Calculated properties

With r2SCAN, we obtain for Ca3Au4Ge2 (C2/m) a lattice parameter along the a axis of 10.68 angstrom, a b of 4.551 angstrom, a lattice parameter c of 8.756 angstrom, a mass density of 8.922 g/cm3, an average nearest-neighbor distance ⟨d_NN⟩ of 2.747 angstrom and a cell angle beta (conventional cell) of 112.8 deg.

With r2SCAN, we obtain for Sc5As3Se3 (Pmm2) a mass density of 3.465 g/cm3, an average nearest-neighbor distance ⟨d_NN⟩ of 2.576 angstrom, a lattice parameter along the a axis of 4.281 angstrom, a b of 12.67 angstrom, a lattice parameter c of 6.064 angstrom and a mean Sc–neighbor distance (4 nearest neighbors) of 2.615 angstrom.

With LDA, we obtain for the neutral Pt vacancy (site 2 of 3) in Mg2Pt5Sb (Pbam) (supercell of 32 atoms) a DOS within ~0.4 eV of E_F of 0.363 states/eV per atom.

With r2SCAN, we obtain for a substitutional Pd impurity at the Si site (site 2 of 3) in breyite (CaSiO3) (1 out of 6) an energy of substitution of 10.10 eV.

Calculations on a substitutional Mo impurity at the Ta site in TaO2F (Ima2) (1 out of 8) with r2SCAN (remark: doubtful) yield a total spin magnetic moment of the cell of 1 μB.

With SevenNet-l3i5 (machine-learned potential), we obtain for V2W (C2/m) an atomic volume of 14.3 Å³ per atom.

With vdW-DF-C09, we obtain for a (11-20) slab of LiBaAlF6 (P312) (5.1 Å slab) an ionization potential of 7.87 eV.

Calculations on the (010) surface of SrSn2Te3 (C2/m) (13.7 Å film) with HISS yield a theoretical E_g (direct) of 0.486 eV.

Calculations on a (010) slab of Ti3Pt2PdZn2Al (Amm2) (6.4 Å slab) with MACE-MPA-0 (machine-learned potential) yield a surface energy σ of 1.94 J/m2.

With r2SCAN, we obtain for the neutral Si vacancy in Y4SiSe3 (I4/mmm) (supercell of 32 atoms) a DOS within ~0.4 eV of E_F of 0.404 states/eV per atom.

Calculations on the (11-20) surface of Mg2CdHgTe4 (P3m1) (11.4 Å film) with PBEsol yield an ionization potential of 5.36 eV.

Calculations on the (100) surface of Sc2Ti2Ge2N (I4/mmm) (10.0 Å film) with r2SCAN yield an average nearest-neighbor distance ⟨d_NN⟩ of 2.303 angstrom, a film thickness t from the outermost nuclear positions of 8.342 angstrom and a separation of the closest pair of atoms of 1.968 angstrom.

Calculations on a (110) slab of TaPtZn2 (P4mm) (8.0 Å slab) with PBEsol yield a DOS within ~0.2 eV of E_F of 0.529 states/eV per atom.

Calculations on a neutral Li-on-Ru antisite in Li2MgRuO4 (P2/m) (32-atom cell, from the pure elements) with HSE06 (remark: doubtful: it includes the strain energy of another functional's geometry) yield an E_f of 0.33 eV.

Calculations on TaZn2Al5 (C2/m) with r2SCAN yield a lattice parameter along the a axis of 5.542 angstrom, a b of 5.432 angstrom, a lattice parameter c of 8.605 angstrom and a cell angle beta (conventional cell) of 102.7 deg.

Calculations on the neutral Hg vacancy in Cs2K2HgAs2 (R-3m) (28-atom cell, chemical potentials of the pure elements) with vdW-DF-cx (remark: doubtful: it includes the strain energy of another functional's geometry) yield an E_f of 1.64 eV.

With AM05, we obtain for Au a DOS within ~0.4 eV of E_F of 0.290 states/eV per atom.

With PET-MAD-S 1.6 (machine-learned potential), we obtain for a substitutional Sc impurity at the Hf site in Hf2V3Fe (R-3m) (1 out of 8) an energy of substitution of 0.45 eV.

Calculations on a neutral Ru-on-Pt antisite in RuPtAgAl (F-43m) (32-atom cell) with PBEsol yield a DOS within ~0.4 eV of E_F of 0.926 states/eV per atom.

With evGW@r2SCAN, we obtain for a substitutional N impurity at the O site (site 1 of 2) in Mn2InTaO6 (R3) (1 out of 24) a theoretical max. energy gap near E_F of 4.055 eV and a theoretical HOMO-LUMO energy gap ΔE_HL of 4.055 eV.

Calculations on a substitutional Pd impurity at the Si site (site 2 of 2) in SiO2 (P21) (1 out of 16) with optB86b-vdW yield a total spin magnetic moment of the cell of 2 μB and a maximum local spin moment of 0.791 μB.

Calculations on the neutral La vacancy (12-fold site) in La3Pt4Ge4 (Immm) (supercell of 33 atoms) with PBEsol yield a DOS within ~0.4 eV of E_F of 0.685 states/eV per atom.

Calculations on a (010) slab of Zr4TiZn (Cmmm) (12.9 Å slab) with r2SCAN+SOC yield a DOS within ~0.2 eV of E_F of 1.537 states/eV per atom.

Calculations on Mg3Sn5O8 (P4mm) with LDA yield a theoretical bandgap energy of 1.22 eV.